DFT results

crystal & space group & case & theory & result \\
\hline
In2ZnS4 & Ama2 & - & PET-OMat-S (machine-learned potential) & bulk modulus K 32 GPa \\
ordered WS1.5Se0.5 & P3m1 & biaxially strained by -0.5% in the (0001) plane & PBE+D3(BJ) & cell volume per atom 18 Å^3/atom \\